gas-phase ion-pair formation e⁻ + Nb(O)Me2 → Nb(O)Me⁺ + CH3⁻ + e⁻ by CCSD(T)//ωB97X-D3(BJ) (remark: not checked against measurements; some of this molecule's thresholds have a large triples correction) → thermochemical threshold energy at 0 K 10.26 eV
gas-phase DEA pathway of CoO(OH) with CoO⁻ as the ionic fragment and OH as the neutral fragment by CCSD(T)//ωB97X-D3(BJ) (remark: not checked against measurements; some of this molecule's thresholds have a large triples correction; a ground state's spin is unsure) → thermochemical threshold energy at 0 K 2.41 eV
the gas-phase ion-pair formation e⁻ + SiHF2 → SiHF⁺ + F⁻ + e⁻ by PBE0-D3(BJ)//ωB97X-D3(BJ) (remark: not checked against measurements) → thermochemical threshold energy at 0 K 11.33 eV
the gas-phase dissociative ionization e⁻ + EtPO3H2 → PO(OH)2⁺ + C2H5 + 2 e⁻, parent molecule: ethylphosphonic acid by PBE0-D3(BJ)//ωB97X-D3(BJ) (remark: not checked against measurements) → thermochemical threshold energy at 0 K 11.89 eV
the gas-phase ion-pair formation e⁻ + PH2(OH) → PH(OH)⁺ + H⁻ + e⁻ by CCSD(T)//ωB97X-D3(BJ) (remark: not checked against measurements) → thermochemical threshold energy at 0 K 10.82 eV
gas-phase dissociative ionization e⁻ + TaCl2(OMe) → TaCl(OMe) + Cl⁺ + 2 e⁻ by B2GP-PLYP-D3(BJ)//ωB97X-D3(BJ) (remark: not checked against measurements; a ground state's spin is unsure) → thermochemical threshold energy at 0 K 17.64 eV
dissociative electron ionisation of an isolated ZrHCl3 molecule into ZrCl3⁺, atomic hydrogen and 2 outgoing electrons by CCSD(T)//ωB97X-D3(BJ) (remark: not checked against measurements) → thermochemical threshold energy at 0 K 10.81 eV
gas-phase dissociative electron attachment e⁻ + Ta(NtBu)F3 → TaF3 + NtBu⁻ by r2SCAN-D4//ωB97X-D3(BJ) (remark: not checked against measurements) → thermochemical threshold energy at 0 K 5.64 eV
dissociative (e,2e) reaction of gas-phase MnOBr2 leading to neutral MnOBr and the Br⁺ ion by B2GP-PLYP-D3(BJ)//ωB97X-D3(BJ) (remark: not checked against measurements; spin-contaminated) → thermochemical threshold energy at 0 K 13.43 eV
gas-phase ion-pair formation e⁻ + Si(NMe2)3(OiPr) → Si(NMe2)3⁺ + OiPr⁻ + e⁻ by ωB97M-V//ωB97X-D3(BJ) (remark: not checked against measurements) → thermochemical threshold energy at 0 K 8.41 eV
dissociative electron capture by In(NH3) in the gas phase to form In⁻ and NH3 by PBE0-D3(BJ)//ωB97X-D3(BJ) (remark: not checked against measurements; an atom's spin-orbit lowering may be too small) → thermochemical threshold energy at 0 K -0.07 eV
H⁻ + SrH⁺ ion-pair channel of gas-phase SrH2 under electron impact by B2GP-PLYP-D3(BJ)//ωB97X-D3(BJ) (remark: not checked against measurements) → thermochemical threshold energy at 0 K 7.03 eV